Computed values

Li2TaNbO6 [R3, no. 146] by TPSS (remark: doubtful: it includes the strain energy of another functional's geometry) => formation energy per atom -2.59 eV atom⁻¹
PbGe3Te4 [Cm, no. 8] by PBEsol => formation energy per atom -0.14 eV atom⁻¹
Ir3Pt [Imm2] by PBEsol+SOC (remark: doubtful: it includes the strain energy of another functional's geometry) => formation energy per atom 0.14 eV atom⁻¹
MnNiSb6 [C2/m, no. 12] by PBE => formation energy per atom -0.08 eV atom⁻¹
CoCu [Pmmn, no. 59] by TPSS (remark: doubtful: it includes the strain energy of another functional's geometry) => formation energy per atom 0.12 eV atom⁻¹
Hf2Ta3C5 [R-3m, no. 166] by PET-OMat-S (machine-learned potential) => formation energy per atom -0.81 eV atom⁻¹
lead scandium niobate [Pmm2, no. 25] by rev-vdW-DF2 => formation energy per atom -2.51 eV atom⁻¹
Hf2ZrSnO8 [I-42m, no. 121] by r2SCAN => formation energy per atom -3.24 eV atom⁻¹